Task: estimate the GGA-PBE result for Ag2ZnSnS4 (space group I-42m).
Answer: mean atomic volume 24 Å3/atom

Q: What does GGA-PBE give for V2B (space group I4/mcm)?
A: The mean atomic volume is 11 Å3/atom.

Q: What does r²SCAN give for orthorhombic titanium vanadium oxide TiVO4 (space group Cmmm)?
A: The mean atomic volume is 10 Å3/atom.

Task: estimate the HSE result for CaAl2Si2-type As2BaMg2.
Answer: mean atomic volume 27 Å3/atom